Simulation summary

crystal; symmetry; functional; remark; result
CaTi2N3; Immm; MACE-MPA-0 (machine-learned potential); -; "modulus of rigidity (Hill average) 84.90 GPa; Young's modulus (Voigt–Reuss–Hill average) 214.5 GPa; Poisson's ratio (Hill) 0.263; vL (polycrystal) 8.012 km s⁻¹; transverse wave speed cT in a polycrystalline solid 4.542 km s⁻¹; θD from the mean sound velocity 657.5 K"
Hf₂Zr₂TiCrN₆; C2, no. 5; PET-OMat-S (machine-learned potential); not the ground state; "modulus of rigidity (Hill average) 122.3 GPa; Young's modulus (Voigt–Reuss–Hill average) 312.2 GPa; highest zone-center phonon frequency of the computed cell 577.4 cm^-1; formation energy referenced to the Imm2 phases of HfZrTiN₃ and HfZrCrN₃ 11.02 meV per atom; Poisson's ratio (Hill) 0.276; vL (polycrystal) 6.631 km s⁻¹"
Hg₂SnPbP₄; I4̄, no. 82; PBEsol; -; "modulus of rigidity (Hill average) 27.34 GPa; Young's modulus (Voigt–Reuss–Hill average) 71.49 GPa; elastic stiffness constant C11 84.51 GPa; elastic stiffness constant C12 50.74 GPa; elastic stiffness constant C13 50.57 GPa; elastic stiffness constant C33 84.47 GPa"
Tl₃ClBr₂; P3̄m1, no. 164; MACE-MPA-0 (machine-learned potential); -; "modulus of rigidity (Hill average) 5.61 GPa; Young's modulus (Voigt–Reuss–Hill average) 15.25 GPa; elastic stiffness constant C11 25.05 GPa; elastic stiffness constant C12 12.84 GPa; elastic stiffness constant C13 15.95 GPa; elastic stiffness constant C33 23.63 GPa"
Cd₃Hg₂Se₃Te₂; Cm, no. 8; MACE-MPA-0+D3(BJ) (machine-learned potential); -; "modulus of rigidity (Hill average) 11.82 GPa; Young's modulus (Voigt–Reuss–Hill average) 32.36 GPa; highest zone-center phonon frequency of the computed cell 179.4 cm^-1; Poisson's ratio (Hill) 0.369; vL (polycrystal) 2.963 km s⁻¹; transverse wave speed cT in a polycrystalline solid 1.349 km s⁻¹"
SrPbAlTaO₆; F4̄3m, no. 216; SevenNet-l3i5 (machine-learned potential); -; "modulus of rigidity (Hill average) 91.32 GPa; Young's modulus (Voigt–Reuss–Hill average) 233.0 GPa; highest zone-center phonon frequency of the computed cell 810.4 cm^-1; Poisson's ratio (Hill) 0.276; vL (polycrystal) 6.036 km s⁻¹; transverse wave speed cT in a polycrystalline solid 3.359 km s⁻¹"
TaNbAsSb; Pmm2; PBEsol; -; "modulus of rigidity (Hill average) 80.74 GPa; Young's modulus (Voigt–Reuss–Hill average) 207.5 GPa; Poisson's ratio (Hill) 0.285; vL (polycrystal) 5.101 km s⁻¹; transverse wave speed cT in a polycrystalline solid 2.796 km s⁻¹; θD from the mean sound velocity 348.4 K"
Ca₂SnTe₃; Immm, no. 71; PBEsol; -; "modulus of rigidity (Hill average) 24.15 GPa; Young's modulus (Voigt–Reuss–Hill average) 60.89 GPa; Poisson's ratio (Hill) 0.261; vL (polycrystal) 3.822 km s⁻¹; transverse wave speed cT in a polycrystalline solid 2.175 km s⁻¹"
Mo₃WC₄; Cm, no. 8; PET-OMat-S (machine-learned potential); -; "modulus of rigidity (Hill average) 98.57 GPa; Young's modulus (Voigt–Reuss–Hill average) 250.4 GPa; highest zone-center phonon frequency of the computed cell 620.8 cm^-1; formation energy referenced to the Cmcm phases of WC and MoC -5.594 meV per atom; Poisson's ratio (Hill) 0.270; vL (polycrystal) 5.744 km s⁻¹"
CaAl₂C₂; P3̄m1, no. 164; PET-OMAD-S (machine-learned potential); -; "modulus of rigidity (Hill average) 105.9 GPa; Young's modulus (Voigt–Reuss–Hill average) 247.5 GPa; elastic stiffness constant C11 283.0 GPa; elastic stiffness constant C12 65.60 GPa; elastic stiffness constant C13 48.40 GPa; elastic stiffness constant C33 236.9 GPa"
Y₆AlGaSe₄; C2/m, no. 12; PET-MAD-S 1.6 (machine-learned potential); -; "modulus of rigidity (Hill average) 44.36 GPa; Young's modulus (Voigt–Reuss–Hill average) 110.5 GPa; highest zone-center phonon frequency of the computed cell 295.3 cm^-1; formation energy referenced to the Immm phases of Y₃GaSe₂ and Y₃AlSe₂ 2.151 meV per atom; Poisson's ratio (Hill) 0.246; vL (polycrystal) 5.050 km s⁻¹"
Ta₂NiPdAl₂; C2/m, no. 12; EAM (force field); doubtful: it relaxed to a cell whose proportions differ from the given one's by over 8%; "modulus of rigidity (Hill average) 39.63 GPa; Young's modulus (Voigt–Reuss–Hill average) 108.7 GPa; Poisson's ratio (Hill) 0.372; vL (polycrystal) 4.386 km s⁻¹; transverse wave speed cT in a polycrystalline solid 1.982 km s⁻¹; θD from the mean sound velocity 264.4 K"
HfSiGe2O8; Pmmm; PET-MAD-S 1.6 (machine-learned potential); -; "modulus of rigidity (Hill average) 139.0 GPa; Young's modulus (Voigt–Reuss–Hill average) 350.6 GPa; Poisson's ratio (Hill) 0.261; vL (polycrystal) 7.985 km s⁻¹; transverse wave speed cT in a polycrystalline solid 4.541 km s⁻¹; θD from the mean sound velocity 701.1 K"
BaCaAu₂P₂; P3̄m1, no. 164; PBEsol; -; "modulus of rigidity (Hill average) 38.17 GPa; Young's modulus (Voigt–Reuss–Hill average) 97.37 GPa; elastic stiffness constant C11 154.7 GPa; elastic stiffness constant C12 57.45 GPa; elastic stiffness constant C13 44.57 GPa; elastic stiffness constant C33 83.16 GPa"
Ag₂HgSiSeTe₃; Cm, no. 8; LDA; -; "modulus of rigidity (Hill average) 15.30 GPa; Young's modulus (Voigt–Reuss–Hill average) 41.55 GPa; Poisson's ratio (Hill) 0.358; vL (polycrystal) 3.242 km s⁻¹; transverse wave speed cT in a polycrystalline solid 1.525 km s⁻¹; θD from the mean sound velocity 167.1 K"
Au2Cu2InSn; I4mm; MACE-MPA-0 (machine-learned potential); -; "modulus of rigidity (Hill average) 20.49 GPa; Young's modulus (Voigt–Reuss–Hill average) 56.66 GPa; elastic stiffness constant C11 99.64 GPa; elastic stiffness constant C12 62.09 GPa; elastic stiffness constant C13 71.60 GPa; elastic stiffness constant C33 121.9 GPa"
SnSi₇; R3, no. 146; PET-OMAD-S (machine-learned potential); -; "modulus of rigidity (Hill average) 43.31 GPa; Young's modulus (Voigt–Reuss–Hill average) 107.8 GPa; elastic stiffness constant C11 120.5 GPa; elastic stiffness constant C12 34.20 GPa; elastic stiffness constant C13 49.25 GPa; elastic stiffness constant C33 129.3 GPa"
Cd2VO4; C2/m; HSE12; -; "modulus of rigidity (Hill average) 41.92 GPa; Young's modulus (Voigt–Reuss–Hill average) 114.4 GPa; highest zone-center phonon frequency of the computed cell 740.1 cm^-1; max. atomic spin moment ms 0.866 μB; Poisson's ratio (Hill) 0.365; vL (polycrystal) 5.663 km s⁻¹"
Ta₂MoN₃; P6̄2c, no. 190; PET-OMat-S (machine-learned potential); -; "modulus of rigidity (Hill average) 145.7 GPa; Young's modulus (Voigt–Reuss–Hill average) 377.1 GPa; elastic stiffness constant C11 466.8 GPa; elastic stiffness constant C12 243.8 GPa; elastic stiffness constant C13 182.0 GPa; elastic stiffness constant C33 600.5 GPa"
lithium zinc phosphate (LiZnPO₄); I4̄, no. 82; MACE-MPA-0 (machine-learned potential); -; "modulus of rigidity (Hill average) 29.65 GPa; Young's modulus (Voigt–Reuss–Hill average) 76.81 GPa; elastic stiffness constant C11 94.53 GPa; elastic stiffness constant C12 38.73 GPa; elastic stiffness constant C13 53.05 GPa; elastic stiffness constant C33 83.99 GPa"
Ag₂SiTe₃; P2₁/c, no. 14; SevenNet-0 (machine-learned potential); -; "modulus of rigidity (Hill average) 8.37 GPa; Young's modulus (Voigt–Reuss–Hill average) 22.64 GPa; Poisson's ratio (Hill) 0.352; vL (polycrystal) 2.510 km s⁻¹; transverse wave speed cT in a polycrystalline solid 1.200 km s⁻¹; θD from the mean sound velocity 129.6 K"
TiSi₃O₈; Cmmm, no. 65; PBEsol; -; "modulus of rigidity (Hill average) 172.8 GPa; Young's modulus (Voigt–Reuss–Hill average) 428.1 GPa; Poisson's ratio (Hill) 0.238; vL (polycrystal) 10.89 km s⁻¹; transverse wave speed cT in a polycrystalline solid 6.382 km s⁻¹"
In₃Tl₃AlAs₇; R3m, no. 160; MACE-MPA-0 (machine-learned potential); -; "modulus of rigidity (Hill average) 16.17 GPa; Young's modulus (Voigt–Reuss–Hill average) 43.73 GPa; elastic stiffness constant C11 77.71 GPa; elastic stiffness constant C12 38.85 GPa; elastic stiffness constant C13 32.73 GPa; elastic stiffness constant C33 79.47 GPa"
Ti₂Si₃C₅; R3m, no. 160; PET-OMAD-S (machine-learned potential); -; "modulus of rigidity (Hill average) 84.82 GPa; Young's modulus (Voigt–Reuss–Hill average) 220.9 GPa; elastic stiffness constant C11 339.9 GPa; elastic stiffness constant C12 101.2 GPa; elastic stiffness constant C13 109.1 GPa; elastic stiffness constant C33 358.1 GPa"
SnC₅Si₂; Amm2, no. 38; MACE-MPA-0 (machine-learned potential); -; "modulus of rigidity (Hill average) 28.37 GPa; Young's modulus (Voigt–Reuss–Hill average) 76.18 GPa; Poisson's ratio (Hill) 0.343; vL (polycrystal) 5.721 km s⁻¹; transverse wave speed cT in a polycrystalline solid 2.800 km s⁻¹; θD from the mean sound velocity 393.4 K"
TaNi₅; Cmmm, no. 65; EAM (force field); -; "modulus of rigidity (Hill average) 89.13 GPa; Young's modulus (Voigt–Reuss–Hill average) 233.3 GPa; Poisson's ratio (Hill) 0.309; vL (polycrystal) 5.330 km s⁻¹; transverse wave speed cT in a polycrystalline solid 2.802 km s⁻¹; θD from the mean sound velocity 412.5 K"
ScNbV₄; F4̄3m, no. 216; PET-OMAD-S (machine-learned potential); doubtful: the cell is unstable against strain in DFT; "modulus of rigidity (Hill average) 4.48 GPa; Young's modulus (Voigt–Reuss–Hill average) 13.29 GPa; elastic stiffness constant C11 137.7 GPa; elastic stiffness constant C12 130.8 GPa; elastic stiffness constant C44 5.32 GPa; Poisson's ratio (Hill) 0.483"
Li₂InBS₄; I4̄, no. 82; PBEsol; -; "modulus of rigidity (Hill average) 23.33 GPa; Young's modulus (Voigt–Reuss–Hill average) 60.79 GPa; elastic stiffness constant C11 76.41 GPa; elastic stiffness constant C12 30.05 GPa; elastic stiffness constant C13 45.58 GPa"
Cu₂TiBr₆; R3̄, no. 148; rVV10; -; "modulus of rigidity (Hill average) 9.00 GPa; Young's modulus (Voigt–Reuss–Hill average) 23.75 GPa; elastic stiffness constant C11 45.29 GPa; elastic stiffness constant C12 23.14 GPa; elastic stiffness constant C13 8.48 GPa"
CdHg₂ZnS₄; Cm, no. 8; MACE-MPA-0 (machine-learned potential); -; "modulus of rigidity (Hill average) 17.64 GPa; Young's modulus (Voigt–Reuss–Hill average) 47.59 GPa; highest zone-center phonon frequency of the computed cell 286.7 cm^-1; Poisson's ratio (Hill) 0.349; vL (polycrystal) 3.597 km s⁻¹; transverse wave speed cT in a polycrystalline solid 1.733 km s⁻¹"
Si₃GeO₈; C2, no. 5; PBEsol; -; "modulus of rigidity (Hill average) 33.12 GPa; Young's modulus (Voigt–Reuss–Hill average) 56.18 GPa; highest zone-center phonon frequency of the computed cell 1163 cm^-1; formation energy referenced to the P41212 phases of SiO₂ and GeO₂ 6.800 meV per atom; Poisson's ratio (Hill) -0.152; vL (polycrystal) 4.684 km s⁻¹"
Na₂HgSnSeS₃; P1, no. 1; SevenNet-0 (machine-learned potential); -; "modulus of rigidity (Hill average) 6.40 GPa; Young's modulus (Voigt–Reuss–Hill average) 17.77 GPa; highest zone-center phonon frequency of the computed cell 317.9 cm^-1; formation energy referenced to the I4̄ phases of Na₂HgSnSe₄ and Na₂HgSnS₄ 0.418 meV per atom; Poisson's ratio (Hill) 0.388; vL (polycrystal) 3.000 km s⁻¹"